Simulation summary

r²SCAN+rVV10 run on Li3AlGeO5 [Pna21, orthorhombic] finished: cell volume per atom = 10.2 Å^3/atom
the study of adsorption in HSE06+D4 (starting from r²SCAN+rVV10's structures) run on Sr3AlSb3 [Cmce, orthorhombic], (001) surface plane finished: HSE06+D4 adsorption energy of hydrogen = 1.00 eV
DFT (r2SCAN) run on β-SrGe(PO4)2 finished: mass density = 3.97 g/cm^3, energy relative to competing phases = -23 meV atom⁻¹, atomization energy per atom = 5.48 eV/atom
DFT (r2SCAN) run on Ba24Nb15O60(AsO4) [R3m, rhombohedral], non-spin-polarized finished: mass density = 5.34 g/cm^3, atomization energy per atom = 6.29 eV/atom
DFT-PBEsol run on perovskite-type LuRh3B finished: heat of formation = -0.80 eV/atom
DFT (r2SCAN) run on Sc5SnTe5 [C2/m] finished: total magnetic moment per atom = 0.00 μ_B/atom
r²SCAN+rVV10 run on La5Sb4Br [Immm, orthorhombic], (001) surface plane finished: surface energy per unit area = 0.83 J/m^2
DFT-PBEsol run on TiTaRu2 [Fm-3m, cubic], compare: mixture finished: PBEsol equilibrium volume = 14.83 Å^3/atom, E_f (PBEsol) = -0.529 eV/atom
hybrid DFT (HSE06) run on Mg(BF4)F [C2/c, monoclinic] finished: calculated bandgap = 9.92 eV
DFT (r2SCAN) run on BaV3O8 [P21/m] finished: mass density = 4.30 g/cm^3, energy relative to competing phases = -14 meV atom⁻¹, atomization energy per atom = 6.04 eV/atom
DFT (r2SCAN) run on Ag2CdSiO4 [I-4, tetragonal], (100) surface plane finished: Ead of NH3 on a metal(loid) cation = -1.09 eV
DFT (r2SCAN) run on Sc4As3S [Cmmm], (010) surface (remark: on the Sc2AsS side of (010), N next to Sc, H to As) finished: r2SCAN E_act for NH3_ads dissociation = 1.61 eV, ΔE‡_diss from NH3(g) (r²SCAN) = 0.64 eV, ETS for NH3 dissociation in r2SCAN = 0.64 eV
r²SCAN+U run on Li3Cr2VO6 [C2/m] finished: mass density = 4.27 g/cm^3, energy relative to competing phases = 2 meV atom⁻¹
DFT (r2SCAN) run on LiTi4N5 [C2/m, monoclinic], (101) surface plane finished: surface energy per unit area = 1.31 J/m^2
DFT (r2SCAN) run on GdCoAl5 [P4/mmm, tetragonal] finished: largest site-resolved magnetic moment = 7.13 Bohr magnetons, saturation magnetic polarisation Js = 0.00 T, magnitude of the spin polarisation of the Fermi-level density of states = 0.00 %, energy advantage of parallel spin alignment over the best alternative arrangement = -31 meV per magnetic atom
hybrid DFT (HSE06) run on ordered Sc2Se2.5S0.5 [C2/m, monoclinic] finished: calculated bandgap = 0.41 eV
DFT (r2SCAN) run on B2 YIr, (110) surface plane finished: adsorption energy of intact CH4 (r²SCAN) = -0.16 eV
r²SCAN+rVV10 run on CuScS2 [P3m1, trigonal] finished: total magnetic moment per atom = 0.00 μ_B/atom
r²SCAN+U ΔSCF, scaled to measurement run on orthorhombic lanthanum lutetium oxide, site: Lu finished: Ce³⁺ 4f→5d_1 excitation energy = 2.46 eV
DFT (r2SCAN) run on NaTaN2 [R-3m] finished: heat of formation = -1.12 eV/atom
r²SCAN+rVV10 run on LiYbBi [Pnma] finished: total magnetic moment per atom = 0.00 μ_B/atom
DFT (r2SCAN) run on Ba2YMoO6 [Fm-3m] finished: G-modulus = 72 GPa, Young's modulus = 186 GPa
DFT (r2SCAN) run on CaPtSn [Pnma, orthorhombic] finished: total magnetic moment per atom = 0.00 μ_B/atom
r²SCAN+rVV10 run on Ca5Ge3 [I4/mcm] finished: bulk modulus K = 43 GPa